Simulation summary

r2SCAN0 gives Sc2AlN3 (space group I4/mmm) (+3% uniaxial strain along [110]) a computed lowest direct bandgap of 2.544 eV.